First-principles data

At the r²SCAN level, the (110) surface of tetragonal Zn4AgBa5 (P4/mmm) (5.7 Å slab) shows a nearest-neighbor distance averaged over all atoms of 3.263 Å, a separation of the film's two opposite outermost atomic planes of 3.102 Å and a closest atom–atom distance of 3.238 Å.

At the r²SCAN level, the (11-20) surface of trigonal WTaN2 (P3m1) (6.0 Å slab) shows a nearest-neighbor distance averaged over all atoms of 1.966 Å, a separation of the film's two opposite outermost atomic planes of 5.327 Å and a closest atom–atom distance of 1.881 Å.

According to r²SCAN, the (100) surface of tetragonal AlGaPd (I4mm) (5.0 Å slab) has a nearest-neighbor distance averaged over all atoms of 2.620 Å, a separation of the film's two opposite outermost atomic planes of 3.508 Å and a closest atom–atom distance of 2.584 Å.

At the HSE06 level, the (100) surface of tetragonal MnY2AsO8 (I-4m2) (3.5 Å slab) shows a nearest-neighbor distance averaged over all atoms of 1.780 Å, a separation of the film's two opposite outermost atomic planes of 2.567 Å and a closest atom–atom distance of 1.652 Å.

According to PBEsol, the (101) surface of tetragonal Co2Zr3Mg (P4/mmm) (8.8 Å slab) has a nearest-neighbor distance averaged over all atoms of 2.640 Å, a separation of the film's two opposite outermost atomic planes of 7.321 Å and a closest atom–atom distance of 2.481 Å.

At the HSE06 level, the (001) surface of cubic RhAsS (P213) (5.8 Å slab) shows a nearest-neighbor distance averaged over all atoms of 2.273 Å, a separation of the film's two opposite outermost atomic planes of 4.144 Å and a closest atom–atom distance of 2.254 Å.

According to r²SCAN, the (001) surface of orthorhombic AlGa2InIrCa (Pmma) (14.2 Å slab) has a nearest-neighbor distance averaged over all atoms of 2.660 Å, a separation of the film's two opposite outermost atomic planes of 12.73 Å and a closest atom–atom distance of 2.415 Å.

At the rVV10 level, a freestanding sheet of rhombohedral chromium triiodide (2 layers thick) shows a nearest-neighbor distance averaged over all atoms of 2.756 Å, a thickness t measured between outermost atomic centres of 9.790 Å and an average layer-to-layer distance of 6.618 Å.

At the HSE06 level, the (001) surface of tetragonal Pb3SeTe2 (P4/nmm) (18.8 Å slab) shows a nearest-neighbor distance averaged over all atoms of 3.017 Å, a separation of the film's two opposite outermost atomic planes of 15.99 Å and a closest atom–atom distance of 2.904 Å.

According to r²SCAN, the (010) surface of Sr2PdIn2 (C2/m) (8.8 Å film) has a nearest-neighbor distance averaged over all atoms of 2.894 Å, a separation of the film's two opposite outermost atomic planes of 7.238 Å and a closest atom–atom distance of 2.649 Å.

At the HSE06 level, the (110) surface of NaLi2Sb (Fm-3m) (16.7 Å film) shows a nearest-neighbor distance averaged over all atoms of 2.867 Å, a separation of the film's two opposite outermost atomic planes of 14.69 Å and a closest atom–atom distance of 2.755 Å.

According to PBEsol, a (100) film of LaNiCuSi2 (about 8 Å thick (on the ordered crystal's own axes), with Au for the outermost Cu) has a nearest-neighbor distance averaged over all atoms of 2.485 Å, a thickness t measured between outermost atomic centres of 6.290 Å and a distance from a substituted site to the nearest host atom in the film of 2.440 Å.

According to HSE06, the (010) surface of orthorhombic CdPb3SeTe3 (Amm2) (8.8 Å slab) has a nearest-neighbor distance averaged over all atoms of 2.871 Å, a separation of the film's two opposite outermost atomic planes of 9.313 Å and a closest atom–atom distance of 2.748 Å.

At the r²SCAN level, the (001) surface of tetragonal Ni4TiP2 (P42/mnm) (5.3 Å slab) shows a nearest-neighbor distance averaged over all atoms of 2.247 Å, a separation of the film's two opposite outermost atomic planes of 3.709 Å and a closest atom–atom distance of 2.181 Å.

At the PBEsol level, a film with its surfaces parallel to the (11-20) planes of AlAg2Ba (thickness ≈ 11 Å, indices referred to the ordered cell, Li substituted for the outermost Ag) shows a nearest-neighbor distance averaged over all atoms of 2.807 Å, a thickness t measured between outermost atomic centres of 9.328 Å and a distance from a substituted site to the nearest host atom in the film of 2.636 Å.

At the PBEsol level, the (111) surface of UAl3 (Pm-3m) (12.2 Å film) (remark: not the ground state; doubtful) shows a nearest-neighbor distance averaged over all atoms of 2.908 Å, a separation of the film's two opposite outermost atomic planes of 9.659 Å and a closest atom–atom distance of 2.815 Å.

According to r²SCAN, the (010) surface of orthorhombic GaZn2LaGe (Imm2) (8.6 Å slab) has a nearest-neighbor distance averaged over all atoms of 2.669 Å, a separation of the film's two opposite outermost atomic planes of 6.861 Å and a closest atom–atom distance of 2.486 Å.

According to r²SCAN, the (100) surface of tetragonal Al3Ru4Mo (I4/mmm) (8.5 Å slab) has a nearest-neighbor distance averaged over all atoms of 2.538 Å, a separation of the film's two opposite outermost atomic planes of 6.492 Å and a closest atom–atom distance of 2.482 Å.

At the HSE06+D3 level, a freestanding sheet of monoclinic ZrHf4S10 (C2/m) (1 monolayer) shows a nearest-neighbor distance averaged over all atoms of 2.536 Å, a thickness t measured between outermost atomic centres of 2.884 Å, an a-axis lattice constant of 3.630 Å and a unit-cell parameter b of 31.44 Å.

According to r²SCAN, the (001) surface of Sr2PdO3 (Immm) (12.7 Å film) has a nearest-neighbor distance averaged over all atoms of 2.188 Å, a separation of the film's two opposite outermost atomic planes of 10.51 Å and a closest atom–atom distance of 2.003 Å.

At the HSE06 level, the (100) surface of MgAg2SiS4 (I-42m) (11.0 Å film) shows a nearest-neighbor distance averaged over all atoms of 2.230 Å, a separation of the film's two opposite outermost atomic planes of 11.22 Å and a closest atom–atom distance of 2.064 Å.

At the r²SCAN level, the (110) surface of tetragonal Ag3RuSc4 (P4/mmm) (6.9 Å slab) shows a nearest-neighbor distance averaged over all atoms of 2.797 Å, a separation of the film's two opposite outermost atomic planes of 4.748 Å and a closest atom–atom distance of 2.601 Å.

According to r²SCAN, the (010) surface of Co6Ga5Al (Cmmm) (18.1 Å film) has a nearest-neighbor distance averaged over all atoms of 2.427 Å, a separation of the film's two opposite outermost atomic planes of 16.46 Å and a closest atom–atom distance of 2.372 Å.

At the HSE06 level, the (101) surface of tetragonal tristrontium aluminate (I4/mmm) (11.0 Å slab) shows a nearest-neighbor distance averaged over all atoms of 2.019 Å, a separation of the film's two opposite outermost atomic planes of 10.69 Å and a closest atom–atom distance of 1.743 Å.